First-principles data

Crystal	System	Theory	Remark	Result
hydrolysis of the Si–O bond of Si(CH3)(OH)2-OSiH3 (a low-k organosilicate cluster model) in aqueous solution	without additional explicit water molecules, etchant 1 mol L⁻¹, associative route	r²SCAN-D4/SMD//B3LYP-D4	this method missed its lab check	Gibbs energy barrier at 25 °C (largest rise from the reactants or any minimum reached first) 144.3 kJ/mol; log10 of the Eyring rate per bond in s⁻¹ (25 °C, in pure water) -12.5
hydrolysis of the Si–O bond in the SiO2 cluster model Si(OH)F2-OSiH3 by H2O in aqueous solution	in neat water with 4 additional explicit waters, associative route	ωB97M-V/C-PCM//B3LYP-D4	this method missed its lab check	Gibbs energy barrier at 25 °C (largest rise from the reactants or any minimum reached first) 55.0 kJ/mol; log10 of the Eyring rate per bond in s⁻¹ (25 °C, in pure water) 3.2
the aqueous cleavage of the Si-Si bond of Si(OH)F-Si on an edge of a ten-atom cage cut from silicon and capped with H, as on a (100) face (a cluster model of silicon) by water (helped by NH3)	3 further explicit waters, etchant at 1 mol/L, associative path	LC-ωPBE-D3(BJ)/SMD//B3LYP-D4	this method missed its lab check	Gibbs energy barrier at 25 °C (largest rise from the reactants or any minimum reached first) 47.8 kJ/mol; log10 of the Eyring rate per bond in s⁻¹ (25 °C, 1 mol/L of etchant) 4.4
attack of the HO2⁻ anion on the Si-N bond of the silicon nitride model cluster Si(NH2)F2-NHSiH3 in aqueous solution, cleaving it with the O-O bond of the anion preserved	3 extra explicit H2O, [etchant] = 1 M, associative alternative to the lowest pathway found	PBE0-D3(BJ)/SMD//B3LYP-D4	this method missed its lab check; ωB97M-V's Si-N barriers are far below those from measured etch rates	Gibbs energy barrier at 25 °C (largest rise from the reactants or any minimum reached first) 48.2 kJ/mol
the aqueous cleavage of the Si-Si bond of SiF3-SiH3 (a cluster model of silicon) by OH⁻ with N(CH3)4⁺	3 further explicit waters, etchant at 1 mol/L, its parts already together, an alternative to the lowest path found, associative path	ωB97M-V/SMD//B3LYP-D4	this method missed its lab check; rough, as a constrained structure stands in for a saddle	Gibbs energy barrier at 25 °C (largest rise from the reactants or any minimum reached first) 75.7 kJ/mol
aqueous Si-Ge scission with the HF/H3O⁺ pair as the etchant (SiH2(GeH3)-GeH3 cluster for SiGe)	explicit solvation by 3 extra waters, 1 molar etchant in preassociated form, associative channel, distinct from the lowest channel identified	PBE0-D3(BJ)/SMD//B3LYP-D4	this method missed its lab check; rough, as a constrained structure stands in for a saddle; ωB97M-V's barriers for Ge and SiGe are far above those from measured etch rates	Gibbs energy barrier at 25 °C (largest rise from the reactants or any minimum reached first) 135.8 kJ/mol
aqueous cleavage of the Si-O bond of Si(OH)2-O in the ring Si(OH)2O(SiH2O)2 (a cluster model of strained SiO2) by HO2⁻ (keeping its O-O bond)	associative pathway, 3 additional explicit waters, etchant concentration 1 mol/L	PBE0-D3(BJ)/SMD//B3LYP-D4	this method missed its lab check	Gibbs energy barrier at 25 °C (largest rise from the reactants or any minimum reached first) 59.3 kJ/mol; log10 of the Eyring rate per bond in s⁻¹ (25 °C, 1 mol/L of etchant) 2.4
the aqueous oxidation of the Si-Si bond of SiF3-SiF3 (a cluster model of silicon) by H2O2	3 further explicit waters, etchant at 1 mol/L, multistep oxidation	LC-ωPBE-D3(BJ)/SMD//B3LYP-D4	this method missed its lab check	Gibbs energy barrier at 25 °C (largest rise from the reactants or any minimum reached first) 52.2 kJ/mol; log10 of the Eyring rate per bond in s⁻¹ (25 °C, 1 mol/L of etchant) 3.6
Zn–Te bond cleavage in Zn(OH)(H2O)2-TeH (a cluster model of ZnTe) by HBr in aqueous solution	3 additional explicit water molecules, 1 M preassociated etchant, incoming ligand binds to the metal first	PBE0-D3(BJ)/SMD//B3LYP-D4	this method missed its lab check; the metal has fewer neighbors than in many solids, so may react far more easily than its film; the metal may hold too few waters; ωB97M-V's barriers on metals are below measured ones	Gibbs energy barrier at 25 °C (largest rise from the reactants or any minimum reached first) 55.1 kJ/mol; log10 of the Eyring rate per bond in s⁻¹ (25 °C, 1 mol/L of preassociated etchant) 3.1
oxidation of the Si–Ge bond in SiGe (modeled by the cluster Si(GeH3)2(OH)-GeH3) by H2O2 combined with HCl in aqueous solution	3 extra waters included explicitly, relative to the preassociated etchant at 1 M, multistep oxidation path	ωB97M-V/SMD//B3LYP-D4	this method missed its lab check; a structure keeps a stray imaginary mode; ωB97M-V's barriers for Ge and SiGe are far above those from measured etch rates	Gibbs energy barrier at 25 °C (largest rise from the reactants or any minimum reached first) 103.5 kJ/mol; log10 of the Eyring rate per bond in s⁻¹ (25 °C, 1 mol/L of preassociated etchant) -5.3
the aqueous cleavage of the Si-H bond of SiF3-H by water (helped by H3PO4)	3 further explicit waters, etchant at 1 mol/L, associative path	LC-ωPBE-D3(BJ)/SMD//B3LYP-D4	this method missed its lab check	Gibbs energy barrier at 25 °C (largest rise from the reactants or any minimum reached first) 68.5 kJ/mol; log10 of the Eyring rate per bond in s⁻¹ (25 °C, 1 mol/L of etchant) 0.8
Si–N bond cleavage by aqueous H2F3⁻ in the silicon nitride cluster model Si(NH2)(OH)2-NHSiH3	associative pathway, 3 additional explicit waters, etchant concentration 1 mol/L	r²SCAN-D4/SMD//B3LYP-D4	this method missed its lab check; probably overstates the barrier, as another protonated group would leave first; ωB97M-V's Si-N barriers are far below those from measured etch rates	Gibbs energy barrier at 25 °C (largest rise from the reactants or any minimum reached first) 28.6 kJ/mol; log10 of the Eyring rate per bond in s⁻¹ (25 °C, 1 mol/L of etchant) 7.8
the aqueous cleavage of the Si-Br bond of Si(SiH3)3-Br (a cluster model of silicon after a halogen's etch) by HF2⁻	4 further explicit waters, etchant at 1 mol/L, associative path	ωB97M-V/C-PCM//B3LYP-D4	this method missed its lab check; rough, as its top isn't a saddle	Gibbs energy barrier at 25 °C (largest rise from the reactants or any minimum reached first) 20.7 kJ/mol; log10 of the Eyring rate per bond in s⁻¹ (25 °C, 1 mol/L of etchant) 9.2
the aqueous oxidation of the Si-Si bond of SiH(SiH3)2-SiH3 (a cluster model of silicon) by HO2⁻	4 further explicit waters, etchant at 1 mol/L, an alternative to the lowest path found, multistep oxidation	ωB97M-V/SMD//B3LYP-D4	this method missed its lab check	Gibbs energy barrier at 25 °C (largest rise from the reactants or any minimum reached first) 57.2 kJ/mol
aqueous cleavage of the Si-N bond of Si(SiH3)3-NHSiH3 (a cluster model of silicon-rich nitride) by water (helped by H3PO4)	3 additional explicit water molecules, 1 M etchant, direct pathway without adduct formation	ωB97M-V/C-PCM//B3LYP-D4	this method missed its lab check; ωB97M-V's Si-N barriers are far below those from measured etch rates	Gibbs energy barrier at 25 °C (largest rise from the reactants or any minimum reached first) 42.1 kJ/mol; log10 of the Eyring rate per bond in s⁻¹ (25 °C, 1 mol/L of etchant) 5.4
oxidation by aqueous H2O2 plus NH3 of the Si-Si back bond of Si(OH)2-Si on an edge of an H-capped Si10 cluster ((100) model)	3 extra waters included explicitly, relative to the preassociated etchant at 1 M, multistep oxidation path	LC-ωPBE-D3(BJ)/SMD//B3LYP-D4	this method missed its lab check	Gibbs energy barrier at 25 °C (largest rise from the reactants or any minimum reached first) 65.8 kJ/mol; log10 of the Eyring rate per bond in s⁻¹ (25 °C, 1 mol/L of preassociated etchant) 1.3